Within GFN1-xTB (tight binding), rhombohedral AlInPAs (R3m) (remark: without LO-TO splitting) is found to have a highest-frequency Γ mode without LO–TO splitting of 384 cm⁻¹.